adsorbate-free GaAs(110), reaction Te (adatom) + As (top layer) → Te (top layer) + As (adatom) (incorporation of an adatom), 1.35 nm² surface cell; r2SCAN+rVV10; q<sub>Bader</sub>(Te adatom) -0.27 e; Bader charge of the Te atom in the top layer -0.52 e
luzonite Ga<sub>0.75</sub>Al<sub>0.25</sub>As (space group P-43m), Te substituting for As, atomically ordered alloy; r2SCAN; Q<sub>Bader</sub>(Te), q = +1 -0.79 e